At the PBEsol level, diffusion of the pair of substitutional S and a vacancy on Al sites in bulk CsCl-type IrAl (remark: not checked against measurements) shows an Em of 2.14 eV.

At the r²SCAN level, Pca2₁ ZrO2 ((011)-oriented film, ε = +3% (biaxial), monodomain, x1 along the long cell axis, x3 along P referenced to fluorite) (remark: not checked against measurements) shows an effective piezoelectric coefficient d33,f of a clamped film along the film normal of -3.77 pm/V.

According to B3LYP-D4/C-PCM, the intermediate in the aqueous cleavage of the Si-N bond of Si(NHSiH3)2F-NHSiH3 (a cluster model of silicon nitride) by H2SO4 (3 further explicit waters, etchant at 1 mol/L, its parts already together, associative path; at this point: adduct) has a silicon–nitrogen separation along the bond to the leaving group of 1.872 angstrom, an interatomic distance between Si and O in the new bond of 1.856 angstrom and an angle between the newly formed bond and the leaving-group bond of 88 deg.

According to PBEsol on HSE06 geometries, a Si dangling bond (backed by three Si) (charge 0; spin moment 1 μB; 0.7 Å into the Si from the Si/SiO2 interface at the channel's lower face; nearest its centre are Si at 0.0 Å, Si at 2.3 Å and Si at 2.3 Å) in a stack of film of Hf0.5Zr0.5O2 on SiO2-covered Si(001) (remark: atoms' shifts narrowly missed their lab check; one small model of the interface) has a defect-induced initial-state ΔEB(O 1s) for one atom at a distance of 3.7 Å from the defect center of -0.01 eV, a defect-induced initial-state ΔEB(Si 2p) for one atom at a distance of 3.7 Å from the defect center of -0.02 eV, a change in Si 2p binding energy on introducing the defect (initial-state model, 3-atom average at 3.8 Å from the defect centre) of -0.04 eV and a change in Si 2p binding energy on introducing the defect (initial-state model, 2-atom average at 4.0 Å from the defect centre) of -0.02 eV.

At the rev-vdW-DF2//r²SCAN+rVV10 level, the reaction HfI4 → HfI3* + I* at a full inhibitor layer of (dimethylamino)trimethylsilane (bound by SiMe3(NMe2) → SiC5H14N* + ½ H2; 1.9 per nm²) on clean Ru(0001) surface (A = 1.57 nm² per cell) (remark: not checked against measurements; from a constrained structure, not a true saddle; the inhibitors move aside, over an unknown barrier; the top may be a constrained point on the way into the layer) shows an ETS − E(separated reactants) of -0.35 eV and a TS energy on the inhibited surface relative to that on the uninhibited surface, each at its best site of 4.59 eV.

According to r²SCAN, GaAs [F-43m] (in shear on (001) along [110], other stresses relaxed) has a strain perpendicular to the slip plane at a shear strain of 1.4% of 0.0 %, a strain perpendicular to the slip plane at a shear strain of 3.5% of 0.1 %, a strain perpendicular to the slip plane at a shear strain of 7% of 0.5 %, a strain perpendicular to the slip plane at a shear strain of 10.5% of 1.1 %, a strain perpendicular to the slip plane at a shear strain of 14% of 1.8 % and a strain perpendicular to the slip plane at a shear strain of 17.5% of 2.7 %.

According to r²SCAN, an O atom (neighbours Ga at 1.84 Å (which has 4 O), In at 2.16 Å (3 O), In at 2.17 Å (5 O); 3.11 Å from the defect) at interstitial H (charge 0; as a hydroxyl; nearest metals Ga at 2.4 Å, Ga at 2.6 Å, In at 2.7 Å, In at 2.8 Å and Ga at 2.8 Å) in a-In-Ga-O (cation ratio In:Ga = 1:1) (remark: a learned potential made the glass; this form is never the stable one in HSE06) has an integrated s spin density within the atom's PAW sphere of 0.005 electrons and a l = 1 projected spin population in the atom's PAW augmentation sphere of 0.059 electrons.

At the r²SCAN+rVV10 level, H2 adsorbed on hydroxylated hexagonal La2O3(0001), with 10.0 OH per nm² (coverage 0.83 per nm², intact) (remark: one of several forms of this termination; the surface is metastable, as it has a lower form) shows an energy cost of deforming the surface to its adsorbed geometry of 0.00 eV, an energy cost of distorting the adsorbate from its free geometry to its adsorbed geometry of 0.00 eV, an adsorbate-surface interaction energy E_int at the adsorbed geometry of -0.13 eV, a nonlocal correlation contribution to the adsorption energy (dispersion) of -0.06 eV, a ΔZPE of adsorption of 0.09 eV and a highest normal-mode wavenumber of the adsorbate in the harmonic approximation of 4295 1/cm.

At the RPBE on r²SCAN geometries level, Si substituting for Ta in amorphous Ta4N5 (mean of the per-site values) (remark: not checked against measurements; a learned potential made the glass) shows an E_sub with μ_Si and μ_Ta set to the bulk elements of 1.07 eV.

According to r²SCAN, polar orthorhombic (Pca21) Hf0.5Zr0.5O2 with In on 12.5% of the cation sites and Ta on 12.5% of the cation sites (stress-free, one quasi-random Hf12Zr12In4Ta4O64 cell) (remark: not checked against measurements) has a K_VRH of 185 GPa and a GH of 102 GPa.

At the harmonic transition-state theory on optB88-vdW//rev-vdW-DF2 level, the reaction Al(C2H5)3* + Ti(N(CH3)2)2Cl2* → Al(C2H5)3Cl* + Ti(N(CH3)2)2Cl* on Al-terminated Al3Ti(110) (remark: the same calculation in rev-vdW-DF2 missed its lab check on barriers; the program warned about an electronic state; close to its periodic image, so may depend on the cell's size; a lower path, on which other bonds change too, may exist; a reactant or product has no intact minimum) shows a log₁₀(k_−1/s⁻¹), reverse step, per site with θ = 1 for each reacting adsorbate, T = 300 °C of 1.0.

According to PBEsol on r²SCAN+rVV10 geometries, an unsupported 6-cation-layer Hf0.5Zr0.5O2 (001) slab cleaved from the monoclinic P21/c phase (alternating Hf and Zr planes, 4 H2O adsorbed per 27 Å² cell on each surface) (remark: not checked against measurements) has an energy with respect to the bulk monoclinic (P21/c) phase and isolated H2O at 0 K of -273.4 meV per cation and an energy of the parent bulk crystal relative to the bulk monoclinic (P21/c) phase of 0.1 meV per cation.

At the transition-state theory on HSE06-D3(BJ)//r²SCAN+rVV10 with a ωB97M-V cluster correction level, the reaction SiH2Cl2(g) → SiH2Cl* + Cl* (dissociative adsorption) at the two atoms of one dimer (bare Si and bare Si) on Si(001)-(2×1) with spectator H adatoms and a single Ge atom in the closest equivalent top-layer site without a direct bond to the reaction site (A = 2.36 nm² per surface cell) (remark: r2SCAN+rVV10 missed its lab check on barriers) shows a log10(rate/s⁻¹) per free site from the gas at 1 Torr, 400 °C of 3.8, a log10(rate/s⁻¹) per free site from the gas at 1 Torr, 600 °C of 3.3, a log10(rate/s⁻¹) per free site from the gas at 1 Torr, 800 °C of 3.0, a log10(rate/s⁻¹) per free site from the gas at 1 Torr, 1000 °C of 2.8, a log k (base 10, s⁻¹) referenced to the adsorbed state, T = 400 °C of 11.2 and a log k (base 10, s⁻¹) referenced to the adsorbed state, T = 600 °C of 11.3.

At the LAK ΔSCF on r²SCAN geometries level, a Si atom (bonded to 2 O at 1.66 to 1.70 Å and 3 Mo at 2.63 to 2.80 Å; 3.3 Å from the defect's centre; 2.4 Å into the amorphous SiO2 from the electrode's outer plane) at Cl on O's site (2.0 Å into the amorphous SiO2 from the electrode's outer plane) in a stack of Mo(110)/a-SiO2/Mo(110) (+1.8 O/nm²) (remark: atoms' shifts narrowly missed their lab check; one small model of the interface; the stack has a lower, rebuilt form; includes a wider rearrangement of the stack; atoms move off their sites; the shift's zero is unsure by a few tenths of an eV; the frozen core made Si's shifts 12% too large in test molecules) shows a Si 2p binding energy shift with respect to the average in defect-free amorphous SiO2 at 3–5.5 Å from the metal of -3.23 eV.

According to HSE06+D3(BJ), an O vacancy with added N near the interface of amorphous HfO2 on monolayer WSe2 (2.0 Å into the amorphous HfO2 from interface 1) (remark: one site in one model; shallow levels aren't counted; includes a wider rearrangement of the stack) has a stable charge state with the Fermi level at the VBM of monolayer WSe2 of 1 e and a lowest-energy charge state when the Fermi level is at the conduction band edge of the WSe2 monolayer of -1 e.

At the PBEsol level, Sn-doped monoclinic HfO2 (P21/c) with 6.25% of cation sites substituted (no applied stress, one SQS realization with cell contents Hf30Sn2O64) (remark: not checked against measurements) shows a mean optical dielectric constant of 4.95.

According to ωB97M-V//r²SCAN+rVV10, the reaction Al* + F* + SiH4(g) → AlH* + SiH3F(g) at the added Al atom (originally bonded to 5 F) on AlF3/α-AlF3(01-12) with one AlF3 unit added (surface area of 1.92 nm² per cell) (remark: not checked against measurements) has a ΔE_uptake of the ligand of 0.52 eV.

According to RPBE//rev-vdW-DF2, the reaction Ta(N(CH3)2)2(NH3)* → Ta(N(CH3)2)2(NH2)* + H* on N-terminated ε-TaN(10-11) (remark: this method puts whole depositions too far uphill) has a reaction energy relative to isolated adsorbed species, without coadsorbate interactions of -1.49 eV.

At the transition-state theory on rev-vdW-DF2//r²SCAN+rVV10 level, the reaction O-[C4H12NSi]* + AlMe3 → O-AlMe2* + [C4H12NSi]Me (AlMe3 = trimethylaluminium) at a full inhibitor layer of bis(dimethylamino)dimethylsilane (bound by SiMe2(NMe2)2 + H* → SiC4H12N* + C2H7N; 1.8 per nm²) on non-crystalline Al2O3 with 7.2 surface OH groups per square nanometer (1.11 nm² periodic slab, gas held at 10 Pa) (remark: not checked against measurements; from a constrained structure, not a true saddle; one patch of a glass that a learned potential made; the slab has a lower form; with estimated vibrations) shows a log10 k_fwd (k_fwd in s⁻¹, adsorbed reactant) at 250 °C of -5.5.

According to LDA, polar orthorhombic (Pca21) HfO2 with Er on 6.25% of the cation sites and compensating vacancies on 1.56% of the O sites ((111) film at 0% biaxial strain, one quasi-random Hf30Er2O63 cell, single domain, axis 1 the long one and 3 along the polarization as counted from fluorite) (remark: not checked against measurements) has an e33 piezoelectric coefficient of -1.32 C/m², an e31 piezoelectric coefficient of -1.01 C/m², an e32 piezoelectric coefficient of -1.28 C/m², an e15 piezoelectric coefficient of -0.10 C/m² and an e24 piezoelectric coefficient of 0.70 C/m².

At the r²SCAN+rVV10//rev-vdW-DF2 level, AlH2Cp adsorbed on Al-terminated γ-TiAl(110) (remark: the same calculation in rev-vdW-DF2 missed its lab check; a bond is so stretched that an adsorbate may be little more than its pieces; some starts fell apart, so it may be short-lived; the slab's lower magnetic state isn't used) shows a formation energy (against AlH2Cp(g)) of -2.47 eV and a formation energy w.r.t. Al(s) + CH4(g) + H2(g) of 4.94 eV.

At the binary-encounter-Bethe (BEB) theory on Hartree-Fock orbitals with an ωB97M-V threshold level, gaseous WFCl4 (name: tetrachlorofluorotungsten) (remark: not checked against measurements; Hartree-Fock's electronic state may differ from DFT's) shows a maximum total electron-impact ionization cross section of 16.1 Å² and an electron energy at the ionization cross section maximum of 78 eV.

At the r²SCAN level, a B substitutional adjacent to H in an interstitial position in diamond cubic silicon (charge 0, C3v symmetry, local vibrational mode: the highest of 3, an asymmetric B-H-Si stretch) shows a fractional contribution of the defect's hydrogen atom to the kinetic energy of the mode of 0.98 and a tilt of the defect H atom's oscillation direction away from ⟨111⟩ of 1 deg.

According to DD-PBE0 on HSE06 geometries, Ti in an interstitial position in wurtzite gallium(III) nitride (charge +2, spin 1, about C3v symmetry, nucleus: Ga with 4 N at 1.94 to 1.97 Å, 4.08 Å from the atom with the most spin, mean of 3 alike) has a ⁶⁹Ga nuclear quadrupole coupling eQV_zz/h of 13.4 MHz and a Voronoi spin population of the atom of 0.003 electrons.

According to optB88-vdW//rev-vdW-DF2, Al(N(CH3)2)2(Cp)* → Al(N(CH3)2)(Cp)* + N(CH3)2* on the Al/Co-terminated CoAl(110) surface (remark: the same calculation in rev-vdW-DF2 missed its lab check; the program warned about an electronic state) has an activation energy from the adsorbed reactant of 0.71 eV.

According to CCSD(T)//ωB97X-D3(BJ), the gas-phase ion-pair formation e⁻ + MoOClBr → MoOCl⁺ + Br⁻ + e⁻ (remark: not checked against measurements; some of this molecule's thresholds have a large triples correction) has an Eth (thermochemical, 0 K) of 8.82 eV.

According to r²SCAN+rVV10, a full inhibitor layer of N,N-dimethylaniline (bound by PhNMe2 → C8H10N* + ½ H2) on clean Cu(111) surface (2.0 molecules per nm² in a 1.48 nm² surface cell) (remark: the full layer is unfavourable at 200 °C and 100 Pa; this layer may not form) has a surface work function of 3.67 eV.

According to RPBE//rev-vdW-DF2, MoCl5 on Cl/Mo(110) at an Cl precoverage of 8.0 atoms/nm² (in-plane cell area 1.12 nm²) (remark: the same calculation in rev-vdW-DF2 missed its lab check on clean surfaces; the layer rearranges into a higher form than its reference, and a lower one may exist; an adsorbed state may be short-lived; it may split as it lands; it binds differently on the clean surface) has a shift in adsorption energy vs. the clean surface (positive if weaker) of 4.45 eV.

According to vdW-DF2, SiH(NMe2)3 adsorbed on bare Ir(111) (not dissociated, surface concentration 0.98E14 cm-2) (remark: at best metastable, as a reacted form is lower in r2SCAN+rVV10) has a d_min(H_ads-Ir_surf) of 1.79 angstrom.

At the r²SCAN level, substitutional P on Co sites at the Σ11 (113)[1-10] STGB in fluorite CoSi2 (1.07 solutes per nm² of boundary) shows a minimum P-Si internuclear distance of 2.21 angstrom, a minimum P-Co internuclear distance of 2.24 angstrom and a solute-induced expansion normal to the boundary (relative to the clean boundary) of 0.08 angstrom.

According to TASK, an O dangling bond (backed by one Si) near the interface of SiO2 on Si0.75Ge0.25(110) strained to Si (5.8 Å into the amorphous SiO2 from interface 1) (remark: one site in one model; one charge is only metastable; the same calculation in HSE06 missed its lab check) has a Fermi level position above the Si0.75Ge0.25 VBM where the stable charge state changes between 0 and -1 of -0.58 eV.

At the HSE06 level, N replacing O, with added F, close to the interface of the a-SiO2/a-InGaZnO4 heterostructure, model no. 2 (z = 1.5 Å into amorphous InGaZnO4, with z = 0 at interface 1) (remark: one site in one model; includes a wider rearrangement of the stack; not checked against measurements) shows an energy of reaction for passivation, atoms referenced to F2 molecules, Fermi energy at midgap of a-InGaZnO4 (negative = exothermic) of -2.69 eV and a passivation energy relative to HF less 1/2 H2, EF at midgap of amorphous InGaZnO4 (negative if exothermic) of 0.22 eV.